DFT results

According to rSCAN, monoclinic BaSrH2Br4 (Pm, no. 6) (remark: doubtful: it includes the strain energy of another functional's geometry) has an energy of formation of -1.93 eV per atom.
At the MGGAC level, orthorhombic Zr3SiN(100) (Cmcm, no. 63) (6.9 Å thick film) shows a work function of 3.14 eV.
At the PBEsol level, a film, in (001) orientation, of Ce2S3 (≈8 Å thick, S → O substitution at the outermost S sites) shows a net moment of 0.40 μB per atom.
According to HSE06, Nb4Mo5 (P-3m1) has a density of states within about 0.4 eV of the Fermi level of 0.461 states/eV per atom.
At the r2SCAN level, a neutral N interstitial in Sr2TiTaO6 (Fm-3m) (30-atom cell, from the pure elements) shows a defect formation energy of 7.79 eV.
According to AFQMC, tetragonal CuAgZnSiS4 (I-4, no. 82) has a cohesive energy of 3.771 eV/atom.
At the HSE06 level, a substitutional Mn impurity at the Sc site in tetragonal Ra2ScCuO4 (P4/mmm, no. 123) (1-in-4 replacement) (remark: doubtful: it includes the strain energy of another functional's geometry) shows a substitution energy of 4.51 eV.
At the LDA level, tetragonal CaNbIr2Al(100) (I-4m2, no. 119) (8.3 Å thick film) shows a computed band gap of 0.00 eV.